tetragonal ScZrRh$_{2}$SbTe in P$\bar{4}$m2, tetragonal was studied in r²SCAN+rVV10, where its magnetic moment equals 0.00 μB per atom. Within SCAN, Na2Nb3O6 in P63/mcm is found to have a volume of 11.8 Å³ per atom. Within DFT (r2SCAN), a (30$\bar{3}$1)-oriented surface of hexagonal Ni$_{3}$Ga$_{2}$Al intermetallic in P$\bar{6}$m2, hexagonal (no spin) is found to have a surface energy of 1.84 J/m². Within DFT (r2SCAN), Er2TiTa2Si4 in Pnma is found to have a mean energy of a set of vacancies of 2.67 eV. Within DFT (r2SCAN), an orthorhombic MgZnSiO$_{4}$(101) slab in Pnma, orthorhombic is found to have a surface energy of 1.37 J/m². A (001)-oriented surface of tetragonal Sc$_{4}$P$_{3}$ (scandium phosphide) in I4/mmm, tetragonal was studied in DFT (r2SCAN), where its surface energy equals 0.91 J/m². Within r²SCAN+U, triclinic NiSnF$_{4}$ (nickel tin fluoride) in P$\bar{1}$, triclinic is found to have a theoretical band gap of 3.53 eV. orthorhombic PrRhS$_{3}$ (praseodymium rhodium sulfide) in Pnma, orthorhombic was studied in DD-r²SCANH (remark: 4f levels left out), where its theoretical band gap equals 1.21 eV.